DFT results

Calculations on the point defect Nb_Ga in beta-gallium oxide (charge +1, spin 1/2, on the Ga site with 6 O at a mean 2.00 Å, about Cs symmetry, nucleus: Nb with 6 O at 1.97 to 2.14 Å, part of the defect and with the most spin) with r2SCAN on HSE06 geometries (remark: transition-metal guests' couplings missed their lab check; much of the isotropic part may be the PAW potential's error; the PAW potential put a test molecule's isotropic part far off; the orbital term is left out, and may be large; in a test radical the isotropic part was over 25% off the all-electron value) yield an isotropic ⁹³Nb hyperfine coupling a of -142 MHz.

With r2SCAN on HSE06 geometries, we obtain for the Nb_Zr-Sc_Zr complex in monoclinic zirconia (P2_1/c) (charge -1, spin 1/2, about C1 symmetry, nucleus: Nb with 7 O at 1.96 to 2.31 Å, part of the defect and with the most spin) (remark: transition-metal guests' couplings missed their lab check; much of the isotropic part may be the PAW potential's error; the PAW potential put a test molecule's isotropic part far off; the orbital term is left out, and may be large; in a test radical the isotropic part was over 25% off the all-electron value) an isotropic ⁹³Nb hyperfine coupling a of -261 MHz.